r2SCAN predicts that LaZn2InAl (I-4m2) has a formation enthalpy of -0.5 eV/atom. r2SCAN gives Sc12MgIn3 (P4/mmm) a magnesium electric field gradient (Vzz) of -0.47 ×10²¹ V/m², a Mg-site field-gradient asymmetry parameter of 0.00, a magnitude of CQ(Mg) of 2.25 MHz and a highest nuclear quadrupole resonance frequency of magnesium of 0.676 MHz. r2SCAN gives SrAgSn (Pnma) a 400–700 nm absorption cross section per volume of a sphere in water in the small-particle limit of 18 μm²/μm³ and a 700–1350 nm absorption cross section per volume of a sphere in water in the small-particle limit of 8.6 μm²/μm³. HSE06 gives Hf3VS8 (C2/m) a theoretical min. direct gap of 0.70 eV. r2SCAN gives Sb-121 Moessbauer spectrometry of BaRhPdSb2 (P4/nmm) a ⟨δ⟩ relative to InSb of 0.38 mm/s. r2SCAN+rVV10 gives LiSr2CeTe4 (P2/m) a modulus of the Ce atomic spin moment with SO coupling of 1.03 μ_B. r2SCAN gives Na3Mg2SbSe6 (C2/m) a per-atom electron population of the occupied Sb(5s) states of 1.5, a centre of gravity of the occupied Sb 5s states with respect to the top of the valence band of -9.67 eV, a per-atom electron population of the occupied Sb(5p) states of 2.5, a per-atom electron population of the occupied Se(4p) states of 5.0 and a centre of gravity of the occupied Se 4p states with respect to the top of the valence band of -1.64 eV. r2SCAN gives Ca2Au2Sn (C2/c) a color coordinate L* of 82, an a* coordinate in CIELAB color space of -1, a b* of 4 and a C* value in CIELAB color space of 4.